Computed values

We ran PBE0-D3(BJ) on r2SCAN+rVV10 geometries on one Ne atom in standard-density a-SiO2 network prepared by the bond-switch technique (most favorable site in one cell, center to nearest glass atom 3.04 Å before insertion, shortest contact after insertion 3.05 Å for Ne–O) (remark: not checked against measurements; the glass is a bond-switching model) and found that its incorporation energy relative to the isolated gas species (negative if bound) is -0.10 eV.
When S at a vacancy trap on the Al sublattice of cubic AlNi (space group #221) (8 Ni and 6 Al around S, counting Al vacancy formation relative to pure Al, S supplied by H2S with loss of H2) is calculated with r²SCAN (remark: not checked against measurements), the energy of solution ΔE_sol (ZPE not included) is 2.97 eV and the ZPE-corrected solution energy is 2.85 eV.
When one NO molecule in hydrogenated amorphous silicon nitride (SiN:H) with 20% H (modelled as Si44N62H26) (at one cell's lowest site, centred 2.97 Å from the nearest atom of the undisturbed glass, closest contact N to H 2.44 Å) is calculated with PBE0-D3(BJ) on r2SCAN+rVV10 geometries (remark: not checked against measurements; the glass is a bond-switching model; the search can miss sites where the gas takes an electron or reacts; a lower site may be missing), the incorporation energy relative to the isolated gas species (negative if bound) is -0.39 eV.
When interstitial F in Pt (space group Fm-3m) (most stable site, F next to 4 Pt, F taken from F2 gas) is calculated with PBEsol on rescaled r2SCAN geometries (remark: not checked against measurements; run without spin, though r2SCAN would give the crystal moments), the energy of solution ΔE_sol (ZPE not included) is 2.85 eV and the ΔE_sol (with r2SCAN ZPE correction) is 2.87 eV.
We ran RPBE on r2SCAN geometries on a copper-on-titanium substitution (Cu_Ti) in hexagonal Si3Ti5 (space group #193) (energetically preferred site among the inequivalent ones) (remark: not checked against measurements) and found that its Cu impurity formation energy, referenced to bulk Cu and bulk Ti is 1.61 eV.
When an extra Ir atom in amorphous Pd78Cu6Si16 (relaxed from the largest voids, mean over sites) is calculated with PBEsol on r2SCAN geometries (remark: not checked against measurements; a learned potential made the glass), the heat of solution relative to bulk Ir is 1.14 eV and the E_sol(TS) of the lowest-barrier hop, ref. bulk Ir is 2.19 eV.
We ran r2SCAN+rVV10 on rescaled r2SCAN geometries on N at a vacancy trap on the Rh sublattice of cubic AlRh (space group #221) (N with 4 Al and 1 Rh neighbors, including Rh vacancy formation, chemical potentials from gaseous N2 for N and the pure element for Rh) (remark: not checked against measurements) and found that its energy of solution ΔE_sol (ZPE not included) is 2.45 eV and its ΔE_sol (with r2SCAN ZPE correction) is 2.48 eV.
We ran r²SCAN on Hf on Sc's site in Al3Sc (space group Pm-3m) (rich limits set by the pure elements or spontaneous vacancies, ignoring other compounds) (remark: not checked against measurements) and found that its dissolution energy of Hf from bulk Hf (Al-rich) is -1.77 eV and its dissolution energy of Hf from bulk Hf (Sc-rich) is 0.20 eV.
When one N2 molecule in amorphous Al2SiO5 network (most favorable site in one cell, center to nearest glass atom 2.6 Å before insertion, shortest contact after insertion 2.67 Å for N–O) is calculated with PBE0-D3(BJ) on r2SCAN+rVV10 geometries (remark: not checked against measurements; a learned potential made the glass), the incorporation energy relative to the isolated gas species (negative if bound) is 0.13 eV.
When vacancy-trapped carbon in cubic Pd (space group #225) (C with 5 neighboring Pd, incl. vacancy formation, μ_C from diamond) is calculated with r2SCAN+rVV10 on rescaled r2SCAN geometries (remark: not checked against measurements; run without spin, though r2SCAN would give the crystal moments; a site further from the vacancy may bind it more), the energy of solution ΔE_sol (ZPE not included) is 1.72 eV.
We ran PBEsol on rescaled r2SCAN geometries on a fluorine interstitial (F_i) in cubic Rh (space group #225) (energetically preferred site, F with 4 neighboring Rh, referenced to F2 gas) (remark: not checked against measurements) and found that its energy of solution ΔE_sol (ZPE not included) is 3.06 eV and its ΔE_sol (with r2SCAN ZPE correction) is 3.12 eV.
We ran RPBE on r2SCAN geometries on a cobalt-on-silicon substitution (Co_Si) in orthorhombic Si2Ti (space group #70) (rich limits from the elemental reference phases or the onset of spontaneous vacancy formation, neglecting secondary compound phases) (remark: not checked against measurements) and found that its dissolution energy of Co from bulk Co (Ti-rich) is 0.53 eV and its dissolution energy of Co from bulk Co (Si-rich) is 1.31 eV.
When a nickel interstitial (Ni_i) in tetragonal Mo2N (space group #141) is calculated with optB86b-vdW on r2SCAN geometries (remark: not checked against measurements; the host's order may not be its lowest; the perfect host can distort, which makes this less sure; a lower, rearranged form of the interstitial may be missing), the heat of solution of Ni from bulk nickel is 2.12 eV.
We ran r²SCAN on Li on Al's site in TiAl3 (space group I4/mmm) (the lowest of the inequivalent sites) (remark: not checked against measurements) and found that its Li impurity formation energy, referenced to bulk Li and bulk Al is 1.24 eV.
When an extra Tl atom in amorphous Si3N4 (charge +3, Fermi level at mid-gap, mean over cells' lowest sites) is calculated with r²SCAN (remark: not checked against measurements; a learned potential made the glass; charge or spin leaves the guest in some cells; the guest binds to a flaw of the glass in some cells), the heat of solution relative to bulk Tl is 5.54 eV and the E_sol vs. isolated Tl atom is 3.46 eV.
We ran PBEsol on r2SCAN geometries on a manganese-on-titanium substitution (Mn_Ti) in cubic NTi (space group #225) (rich limits from the elemental reference phases or the onset of spontaneous vacancy formation, neglecting secondary compound phases) (remark: not checked against measurements) and found that its dissolution energy of Mn from bulk Mn (Ti-rich) is 2.56 eV and its dissolution energy of Mn from bulk Mn (N-rich) is 0.02 eV.